With HSE06, we obtain for Ba2InO3Br (P4/nmm) a calculated band gap of 3.3 eV. Calculations on SrCoO2 (P4/nmm) with r²SCAN yield a calculated band gap of 0.6 eV. With r²SCAN, we obtain for CaMnSi (P4/nmm) a calculated band gap of 0.1 eV. With r²SCAN, we obtain for VMn (Pm-3m) a calculated band gap of 0.0 eV. Calculations on Mn2AsP (Pmma) with r²SCAN yield a calculated band gap of 0.0 eV. With PBE, we obtain for SrFe2As2 (I4/mmm) a calculated band gap of 0.0 eV. Calculations on BaLuMgO2(BO3) (P4bm) with HSE06 yield a calculated band gap of 5.5 eV. With r2SCANh, we obtain for MnCl (Pm-3m) a calculated band gap of 0.0 eV.